Simulation summary

compound  space group  system  theory  remark  result
2H-WS2  P63/mmc  Mo on W's site next to interstitial H, 2H polytype, at the measured lattice, charge +1  DFT-r2SCAN  -  Bader charge of W (one atom 0.9 Å from the defect's centre) 1.44 e; Bader charge of S (mean over 4 atoms 2.2 Å from the defect's centre) -0.64 e; Bader charge of S (mean over 4 atoms 3.2 Å from the defect's centre) -0.64 e; Bader charge of W (one atom 3.3 Å from the defect's centre) 1.44 e; Bader charge of W (one atom 4.0 Å from the defect's centre) 1.44 e; Bader charge of S (mean over 3 atoms 4.5 Å from the defect's centre) -0.65 e
AlH(CH3)Cl + H2 → AlH2Cl + CH4 protolysis transition state in the gas phase  -  singlet reaction channel  ωB97X-D3(BJ)  -  magnitude of the imaginary frequency 1464 cm-1; Al-H distance (additional bond between the two reactants) 1.65 Å; Al-H Mayer bond order (additional bond between the two reactants) 0.32; total Hirshfeld charge on the first reactant's atoms 0.00 e
Mg2 supported on trimethylsilylated α-cristobalite SiO2(101) with OSiMe3 and OH surface densities of 2.4 and 2.4 nm⁻², respectively  -  without surface reaction  DFT-PBEsol  the same calculation in r2SCAN+rVV10 missed its lab check; an atom lies within the surface  energy of the heaped or upright form less the flat-lying form -0.03 eV
tungsten semicarbide  P-31m  Cl diffusing interstitially, in the (001) plane, along the fastest axis  RPBE + harmonic transition-state theory on rescaled r2SCAN geometries and vibrations  not checked against measurements; the barrier for three-dimensional diffusion is at rougher settings; most of the impurity would be trapped at vacancies, so a measured diffusivity would be lower; reaching this path from the most stable site may cost more  log10 of the diffusivity in m²/s (100 °C) -20.0; log10 of the diffusivity in m²/s (400 °C) -13.9; log10 of the diffusivity in m²/s (800 °C) -11.1; activation energy of diffusion (Arrhenius slope at 400 °C) 1.01 eV; log10 of the diffusion prefactor D0 in m²/s (400 °C) -6.4
pristine Ge(100) in the p(2×2) buckled-dimer reconstruction after an uptake of 4.7 F atoms nm⁻²  -  recoil ejection of F from the surface, momentum imparted along the outward normal to the topmost atom, F, held to the surface by 1 F-Ge bond, 1.28 nm² surface cell at 0 K  r2SCAN+rVV10 on r2SCAN geometries  the same calculation in r2SCAN missed its lab check on differences between elements' cohesive energies  frozen-atom removal energy (to take neutral F far away with every atom frozen) 4.73 eV
(-111) surface of monoclinic HfO2, hydroxylated with 2.3 terminal and 2.3 bridging OH groups per nm², after exchange of OH for Cl at 3.1 per nm²  -  recoil ejection of HfCl2 from the surface, outward-normal kick to the whole HfCl2 group incl. shared ligands, 5 Hf-O and 3 Cl-Hf bonds to the surface, Hf 1.83 Å below the highest atom, 1.31 nm² cell, 0 K, one trajectory, 18.42 eV recoil, departing fragment = kicked atoms plus ligands that stayed on them, minus any that broke away  r2SCAN molecular dynamics  -  kinetic energy of the departing fragment along the normal (at 14.8 fs) 16.09 eV; kinetic energy of the departing fragment along the normal (at 29.8 fs) 12.55 eV; kinetic energy of the departing fragment along the normal (at 46.3 fs) 9.61 eV; kinetic energy of the departing fragment along the normal (at 65.8 fs) 7.30 eV; kinetic energy of the departing fragment along the normal (at 88.3 fs) 5.09 eV; kinetic energy of the departing fragment along the normal (at 116.8 fs) 3.27 eV
bare TiN(100)  -  C atom (in C2H6In; bonded to 3 H and In; one of 2 alike) of the adsorbed product of the step InMe3 → InMe2* + Me*, coverage 0.86 per nm²  r2SCAN+rVV10  the product may have lower forms  shortest bond length C-H 1.09 Å; longest bond length C-H 1.10 Å; bond length C-In 2.25 Å; height above the adsorbate-free surface's top heavy atom 2.9 Å
aqueous process yielding P(O)(OH)2(OGe(OH)(OGeH3)2) + GeH3(OH) from H3PO4 + Ge(OH)(OGeH3)3  -  purely implicit solvation in pure water, undissociated molecules at 1 M  LC-ωPBE-D3(BJ)/SMD//B3LYP-D4  checked against only a few measurements  Gibbs energy of reaction at 25 °C -5.3 kJ/mol
layered hexagonal AlN co-doped with 37.5 cat% Mg and 12.5 cat% Mo, held flat  -  relaxed lattice parameters and positions (zero stress), one Al24Mg18Mo6N48 SQS, no configurational averaging  r2SCAN+rVV10  -  effective coordination number of N 4.3; mean bond length of N 1.988 Å
4H-SiC  P63mc  Cl on C's site next to interstitial H, on the quasi-cubic site of C, net spin 0 μB at charge +2 and 1 μB at charge +1  DFT-HSE06  -  transition level above valence band (+2/+1) 2.27 eV; transition level below conduction band (+2/+1) 0.87 eV
vapor-phase conversion of Al(CH3)2Cl and CF3 into Al(CH2)(CH3)Cl and CHF3 by an abstraction mechanism  -  -  CCSD(T)//ωB97X-D3(BJ)  the same calculation in ωB97M-V missed its lab check on activation energies  activation enthalpy at 298 K (from separated reactants, doublet path) 34.5 kJ/mol
Be-doped GaSb (F-43m, 6.25% of Ga sites substituted, 1.1×10²¹ cm⁻³)  -  periodic impurity array (q = 0), undoped r2SCAN+rVV10 latt. params., w/o SOC  HSE06 on r2SCAN geometries  not checked against measurements  band velocity relative to the undoped band's (corrected for the array's band folding, at the Fermi surface) 0.99; spectral weight kept by the unfolded band (at the Fermi surface) 99 %; share of the band on Be (at the Fermi surface) 1.2 %; share of the band on the replaced atom before doping (at the Fermi surface) 1.5 %
a-InGaZnO4 (cooling rate 270 K/ps)  -  O atom (of a hydroxyl; neighbours Ga at 1.93 Å (which has 4 O), In at 2.35 Å (6 O); H at 0.975 Å; 0.97 Å from the defect) at interstitial H (charge +1; as a hydroxyl; nearest metals Ga at 2.4 Å, In at 2.6 Å, In at 2.8 Å, Zn at 2.9 Å and Ga at 3.1 Å), 1 eV broadening applied, energy calibrant: measured ZnO peak  r2SCAN with a full core hole  not checked against measurements; a learned potential made the glass  peak cross-section of the O K-edge absorption (the only peak) 1.96 Mb
Zn-Hf co-doped wurtzite AlN with 16.7% Zn and 16.7% Hf on the cation sites  -  (0001) film, +3% biaxial strain, one Al32Zn8Hf8N48 SQS, lowest-barrier unconstrained switching path found, 48 f.u.  DFT-r2SCAN  not checked against measurements  switching barrier 57.0 meV per formula unit
Si(100)-(2×1) with the dangling bond of every dimer atom saturated by one H  -  N atom (in a molecule with no bond to the surface; bonded to 2 C and Ta; N-C 1.44 to 1.45 Å, N-Ta 2.04 Å; one of 4 alike) of intact adsorbed Ta(NMe2)5, areal coverage of 0.85 per square nanometer  HSE06 ΔSCF on r2SCAN+rVV10 geometries  not checked against measurements  core-level N 1s binding-energy shift (relative to N bonded to 2 C and Ta in gaseous Ta(NMe2)5, a mean over 4 such atoms) -0.87 eV
amorphous InGaZnO_x (In/Ga/Zn molar ratio 1/3/2)  -  Zn atom (bonded to 5 O; 3.30 Å from the defect) at an O vacancy holding one H (charge -1; as H on metal; the missing O was bonded to 2 Ga and 1 Zn; nearest metals Ga at 1.6 Å, Zn at 1.7 Å, Ga at 1.9 Å, Ga at 2.9 Å and Zn at 3.4 Å)  DFT-r2SCAN  not checked against measurements; a learned potential made the glass; it may ionize in a larger cell; metals trap two of the electrons, and in HSE06 such forms are almost never as stable as charge +1; without the cell's charged background, about 0.2 eV higher per unit of positive charge; with the core hole its sign may differ  initial-state Zn 1s binding-energy shift (relative to its element's mean in the defect-free film) -0.15 eV; initial-state Zn 1s binding-energy shift (relative to the same atom without the defect) 0.06 eV
HCOO adsorbed on Ru(10-15) precovered with 2.4 Me-amd per nm²  -  1.69 nm² cell, Me-amd: N,N'-dimethylacetamidinate  rev-vdW-DF2  -  net Bader charge on the adsorbate -0.66 e; work function change on adsorption 0.03 eV; highest harmonic wavenumber of the adsorbate 2881 cm-1
additional Cl atom in a-TiN  -  mean across simulation boxes, uncorrected for zero-point motion  DFT-r2SCAN  not checked against measurements; one hop may have a higher saddle; an unconverged hop may be higher; the chain of hops may not join up in DFT; for H in metallic glasses such barriers are mostly above the measured ones; a learned potential made the glass  activation energy of permeation (per atom, from Cl2 gas) 2.19 eV
rock salt GaN with Be on 25% of the cation sites and Zr on 25% of the cation sites  -  stress-free, one quasi-random Ga24Be12Zr12N48 cell  DFT (LDA)  the same calculation in r2SCAN+rVV10 missed its lab check  energy relative to the wurtzite phase 403.0 meV per formula unit
antipolar orthorhombic (Pbca) Hf0.5Zr0.5O2 with La on 9.38% of the cation sites and P on 9.38% of the cation sites  -  stress-free, one quasi-random Hf13Zr13La3P3O64 cell  DFT-PBEsol  not checked against measurements  shortest edge of the pseudocubic cell 5.097 Å; middle edge of the pseudocubic cell 5.115 Å; longest edge of the pseudocubic cell 5.309 Å
dissociation of adsorbed Si3H8 into adsorbed SiH3SiH2 and SiH3 on the Si-terminated (112) surface of tetragonal MoSi2 carrying 14.5 F atoms per nm²  -  1.24 nm² surface supercell  harmonic transition-state theory on optB88-vdW//rev-vdW-DF2  the same calculation in rev-vdW-DF2 missed its lab check on clean surfaces' barriers; the surface itself rearranges; the layer rearranges into a lower form than its reference; the layer has a lower arrangement that the search missed; counts from the reactant's rearranged layer; may include a further rebuilding of the surface; no saddle, and the path may rise further  log10 of the forward rate constant in s⁻¹ (200 °C) -12.3; log10 of the forward rate constant in s⁻¹ (300 °C) -7.6; log10 of the forward rate constant in s⁻¹ (400 °C) -4.3
amorphous In-Ga-Zn oxide (In:Ga:Zn = 3:2:1)  -  O atom (bonded to 3 In and 1 Ga; 3.57 Å from the defect) at an O vacancy (charge +2; the missing O was bonded to 1 In, 1 Ga and 1 Zn; nearest metals Ga at 2.1 Å, Zn at 2.1 Å, In at 2.2 Å, Ga at 3.1 Å and Ga at 3.3 Å)  DFT-r2SCAN  not checked against measurements; a learned potential made the glass; without the cell's charged background, about 0.2 eV higher per unit of positive charge; with the core hole its sign may differ  initial-state O 1s binding-energy shift (relative to its element's mean in the defect-free film) 0.37 eV; initial-state O 1s binding-energy shift (relative to the same atom without the defect) 0.12 eV
fluorinated monoclinic ZrO2(-111), with 18.0 F per nm²  -  top Zr atom (originally bonded to 6 F; already out on the surface, 6.4 Å from its lattice site) carrying 3 hfac (the surface has 3 F fewer), in a rebuilt form of the surface, 1.33 nm² cell  r2SCAN+rVV10  crowded by its periodic images; the surface has many rebuilt forms, and lower ones may exist; the surface is metastable, as it has a lower form  Bader charge of the Zr atom 2.83 e; total Bader charge of the ligands -2.00 e; outward displacement of the Zr atom -0.03 Å; length of the Zr atom's shortest bond to the surface 2.11 Å; number of the Zr atom's remaining bonds to the surface 3
indium adatom on free-standing single-layer 1T-SnSe2  -  -  r2SCAN+rVV10  depends on the cell's size; not checked against measurements  formation energy when neutral (from solid In) 0.03 eV
bare wurtzite ZnO(10-10)  -  ordered monolayer of the phosphonic acid C6H6F9O3P (R-PO(OH)2 → RPO3H* + H*, R = 1H,1H,2H,2H-perfluorohexyl, H* on a surface anion), 2.98 molecules per nm², 1 per cell  BEEF-vdW on rev-vdW-DF2 geometries  this kind of calculation missed its lab check; such changes were mostly too negative  change in work function on coating (the step in the vacuum level, with no band bending) 1.01 eV
fluorinated (0001)-oriented alpha-phase Al2O3, fluorine areal density 15.3×10¹⁴ cm⁻²  -  ligand transfer F* + GaCl3 → Cl* + GaFCl2, which hands Cl to a top Al atom (originally bonded to 3 O and 3 F), surface unit cell of 1.37 nm²  transition-state theory on r2SCAN+rVV10  this method missed its lab check on barriers; a surface atom is also pulled from its site; the products lie above the transition state  log10 of the rate of crossing the barrier in s⁻¹ (from the gas at 1 Torr, per free site, 150 °C) -19.7; log10 of the rate of crossing the barrier in s⁻¹ (from the gas at 1 Torr, per free site, 250 °C) -15.6; log10 of the rate of crossing the barrier in s⁻¹ (from the gas at 1 Torr, per free site, 350 °C) -12.8; log10 of the rate constant of crossing the barrier in s⁻¹ (from the adsorbed state, 150 °C) -12.5; log10 of the rate constant of crossing the barrier in s⁻¹ (from the adsorbed state, 250 °C) -7.7; log10 of the rate constant of crossing the barrier in s⁻¹ (from the adsorbed state, 350 °C) -4.5
vanadium mononitride  P-6m2  Sn impurity, rich limits from the elemental reference phases or the onset of spontaneous vacancy formation, neglecting secondary compound phases  PBEsol on r2SCAN geometries  not checked against measurements  equilibrium activation energy of diffusion as an interstitial, from its most stable site (V-rich) 11.19 eV; equilibrium activation energy of diffusion as an interstitial, from its most stable site (N-rich) 13.95 eV
interstitial O near the interface of amorphous ZrO2 on amorphous Al2O3  -  2.6 Å into the amorphous Al2O3 from interface 2, bonded to 2 Al + 1 O at charge +2, bonded to 3 Al at charge -2  DFT-HSE06  one site in one model; the defect moves or rebonds away from this site; not converged with the cell's size; its depth differs with its charge; this method missed its lab check  effective correlation energy U (charge -1) -0.41 eV
adsorbate-free Ta (110) facet  -  C atom (in C4H12NSi; bonded to 3 H and N; one of 2 alike) of reacted SiMe2(NMe2)2 (split into C4H12NSi (on Ta), C2H5N (on Ta) and H (on Ta)), areal coverage of 0.81 per square nanometer  r2SCAN on r2SCAN+rVV10 geometries  other products may be lower  Bader charge of C (ground state) 0.28 e; Bader charge of C (with the core hole, counting its charge) -0.80 e; adsorbate's gain of Bader electrons with the core hole (which overstates the charge transfer) 0.58; range of the initial-state C 1s shifts over the like atoms (highest less lowest) 0.14 eV
rhodium monosilicide  P2_13  isolated [110] nanowire with a diameter of 0.44 nm, made, 8 atoms per unit cell, composition Rh4Si4  DFT-r2SCAN  partly reconstructed from the ideal cut; magnetic here, unlike the bulk, perhaps spuriously; another spin state competes; another spin state is nearly tied, and may conduct very differently  largest atomic magnetic moment 0.05 μB; lowest atomic magnetic moment (negative if opposed to the largest) 0.01 μB; net sum of the atomic magnetic moments (per 8-atom cell) 0.21 μB
SiH3CH3 adsorbed on Si-terminated PtSi(011) (axes b < a < c) precovered with 3.8 CH2CHCH2 per nm²  -  1.58 nm² surface supercell  r2SCAN+rVV10//rev-vdW-DF2  the same calculation in rev-vdW-DF2 missed its lab check on clean surfaces  adsorption energy (negative if bound) -0.38 eV; change in adsorption energy from the clean surface (positive if weaker) -0.06 eV
Mg-Sn co-doped wurtzite GaN with 16.7% Mg and 16.7% Sn on the cation sites  -  zero stress, single Ga32Mg8Sn8N48 SQS, lowest-energy unconstrained switching path found, 48 f.u. reversed  HSE06 on r2SCAN+rVV10 geometries  -  calculated band gap (at the transition state) 1.88 eV